First-principles data

formula  symmetry  system  method  result
(11-20) AgInTe2 surface  R3m  4.7 Å thick  PET-OMat-S (machine-learned potential)  surface energy γ 0.14 J m-2
In5GaAs3Sb3  Pm  -  PET-MAD-S 1.6 (machine-learned potential)  compression modulus 50 GPa